Simulation summary

a Si dangling bond (backed by three Si) with added SH near the interface of SiO2 on Si0.75Ge0.25(001) strained to Si (0.8 Å into the Si0.75Ge0.25 from interface 2) was studied in r2SCAN (remark: one site in one model; the site was built around H, so may be tight; a lower structure may be missing; its depth differs with its charge; not checked against measurements), where its passivation reaction energy (negative if exothermic) exchanging atoms with orthorhombic S8 and H2 molecules (Fermi level at mid-gap of Si0.75Ge0.25) equals -1.03 eV and its passivation reaction energy (negative if exothermic) from H2S, releasing 1/2 H2 (Fermi level at mid-gap of Si0.75Ge0.25) equals -0.75 eV. Within HSE06, a Si dangling bond (backed by two C and one N) with added SH near the interface of nitrided SiO2 on 4H-SiC(11-20) (Δz = 0.7 Å into 4H-SiC from interface 1) (remark: one site in one model; the site was built around H, so may be tight; a lower structure may be missing; its depth differs with its charge; not checked against measurements) is found to have a passivation reaction energy (negative if exothermic) exchanging atoms with orthorhombic S8 and H2 molecules (Fermi level at mid-gap of 4H-SiC) of -1.87 eV and a passivation reaction energy (negative if exothermic) from H2S, releasing 1/2 H2 (Fermi level at mid-gap of 4H-SiC) of -1.44 eV.